Simulation summary

## orthorhombic CaMg₅Ag₂ [Immm]
DFT-PBEsol results
remark: without LO-TO splitting
highest optical phonon frequency at Γ: 271 cm^-1

## tetragonal MnPb₂ [I4/mcm]
DFT-r2SCAN results
remark: not the ground state
net magnetization: 1.25 μ_B/atom

## tetragonal Ca₆AuAg [I4/mmm], (100)-oriented surface, 10.4 Å slab
DFT-HSE06 results
density of states N(E) averaged over approximately EF ± 0.2 eV: 0.732 states/eV per atom

## tetragonal Pb₃Sn₂SSe₄ [I4/mmm], (100)-oriented surface, 4.2 Å slab
DFT-HSE06 results
ionisation energy: 5.10 eV

## monoclinic Ag₇Cu₂ [C2/m], neutral Cu vacancy (VCu), 36-atom supercell, Cu-rich conditions
DFT-r2SCAN results
E_form: 0.43 eV

## Sc8Ta [I4/mmm]
HSE03 results
theoretical E_gap: 0.00 eV

## rhombohedral Mo₂Cr₃Fe [R3̄m]
PET-OMat-S (machine-learned potential) results
volume per atom: 12.8 Å³/atom

## tetragonal WRh [P4/mmm], (110)-oriented surface, 7.7 Å slab
DFT (LDA) results
vacuum work function: 4.96 eV

## TaMo3S7Te [P3m1], Sb substituting for S (site 1 of 7), 1 in 28
r2SCAN+D3(BJ)-ATM results
density of states N(E) averaged over approximately EF ± 0.4 eV: 0.183 states/eV per atom

## rhombohedral Cd₄S₃Se [R3m], Zn substitutional on Cd (ZnCd) (site 1 of 8), on 1 of 24 sublattice sites
DFT (LDA) results
theoretical widest gap in the density of states around EF: 0.399 eV
theoretical HOMO-LUMO energy gap ΔEHL: 0.399 eV

## tetragonal Au₉CuIn₂ [P4/mmm], Co substitutional on Au (CoAu) (site 4 of 4), on 1 of 18 sublattice sites
SOGGA11 results
density of states N(E) averaged over approximately EF ± 0.4 eV: 0.430 states/eV per atom
spin polarization near the Fermi level: -24.76 %
maximum local spin moment: 1.465 μ_B

## triclinic Na₂HSI [P1̄], Bi substitutional on S (BiS), on 1 of 6 sublattice sites
BLYP+D3(BJ) results
remark: doubtful
total magnetic moment per cell: 0.109 μ_B
maximum local spin moment: 0.076 μ_B

## RhPt4Al5 [P4/m], (110) surface, 4.8 Å film
PBEsol+DMFT results
largest local d moment surviving at long times in the paramagnet: 0.049 μ_B
highest instantaneous on-site magnetic moment of the d electrons: 1.090 μ_B
quasiparticle mass renormalization: 1.018

## rhombohedral RhPd₃Te₆ [R3], neutral H interstitial defect (Hᵢ), relative to the pure elements, supercell of 30 atoms
DFT-PBEsol results
E_form: 0.32 eV

## hexagonal BaHg₂Ga₃ [P6/mmm]
HSE12s results
density of states N(E) averaged over approximately EF ± 0.4 eV: 0.361 states/eV per atom

## dittmarite-type KH₂MnPO₅
LDA+U results
remark: not the ground state
harmonic average of the effective mass of holes over crystal directions: 2.140 m_0
maximum local spin moment: 4.673 μ_B

## orthorhombic Nb₁₄WRh [Cmmm], neutral Nb vacancy (VNb) (site 2 of 6), relative to the pure elements, supercell of 32 atoms
BEEF-vdW results
remark: doubtful: it includes the strain energy of another functional's geometry
E_form: 2.91 eV

## triclinic Ir₂Rh₃NiPt [P1̄]
PET-OMat-S (machine-learned potential) results
VRH shear modulus G: 134.6 GPa
VRH-averaged elastic modulus E: 344.6 GPa
highest Γ-point phonon frequency of the simulation cell: 231.8 cm^-1
alloy formation enthalpy from the C2/m parent compounds Ir₂Rh₃Pt₂ and Ir₂Rh₃Ni₂: 0.111 meV atom⁻¹
Poisson's ratio νH in the Hill approximation: 0.280
speed of sound (longitudinal, polycrystalline): 5.238 km/s

## tetragonal Ta₂MoRh₉ [P4/mmm], neutral Mo vacancy (VMo), relative to the pure elements, supercell of 48 atoms
MACE-MPA-0 (machine-learned potential) results
E_form: 2.13 eV

## GeSe [Imm2], (100) surface, 11.3 Å film
DFT (LDA) results
theoretical E_gap: 0.83 eV
experiment: bulk GeSe (orthorhombic, Pnma): band gap = 1.16 eV

## orthorhombic BaCaZnBi₂ [Cmc2₁], (100)-oriented surface, 7.1 Å slab
DFT (LDA) results
remark: doubtful: it includes the strain energy of another functional's geometry
surface energy: 0.82 J m⁻²

## orthorhombic TiAuAl [Cmcm]
PBEsol+DMFT results
largest local d moment surviving at long times in the paramagnet: 0.436 μ_B
highest instantaneous on-site magnetic moment of the d electrons: 1.709 μ_B
quasiparticle mass renormalization: 1.347

## cubic Ca₂HgSn [Fm3̄m], Cd substitutional on Hg (CdHg), on 1 of 8 sublattice sites
SCAN results
remark: doubtful: it includes the strain energy of another functional's geometry
ΔE_sub: 0.56 eV

## Ni9ZnSi2 [P4/mmm], neutral Zn vacancy, 48-atom cell, from the pure elements
DFT-PBEsol results
E_form: 2.59 eV

## CrPd3Au2 [P2/m], Ti substituting for Cr, 1 in 4
DFT-HSE06 results
density of states N(E) averaged over approximately EF ± 0.4 eV: 0.339 states/eV per atom
spin polarization near the Fermi level: -4.26 %
total magnetic moment per cell: 3.522 μ_B
maximum local spin moment: 3.780 μ_B

## hexagonal Ti₄SnSiN₂ [P6̄m2], As substitutional on N (AsN), on 1 of 8 sublattice sites
vdW-DF3-opt1 results
density of states N(E) averaged over approximately EF ± 0.4 eV: 0.623 states/eV per atom

## orthorhombic Ga₅PAs₃Sb [Imm2]
DFT (LDA) results
formation energy per atom: -0.27 eV atom⁻¹

## rhombohedral Au₂Cu₃InSn₆ [R3̄]
DFT-r2SCAN results
lattice constant a: 7.519 Å
lattice parameter c: 15.87 Å

## monoclinic Zn₂CdHgTe₂Se₂ [C2]
DFT-HSE06 results
volume per atom: 28.9 Å³/atom

## hexagonal FrMnCl₃ [P6₃/mmc], Al substitutional on Mn (AlMn), on 1 of 6 sublattice sites
DFT-r2SCAN results
ΔE_sub: 1.14 eV

## WCl4 [C2/m], Br substituting for Cl (site 1 of 3), 1 in 24
PBE0-1/3 results
theoretical HOMO-LUMO energy gap ΔEHL: 2.361 eV

## MnB₄, (010)-oriented film, ca. 11 Å thick, outermost boron exchanged for gallium
HISS results
remark: doubtful
net magnetization: 0.19 μ_B/atom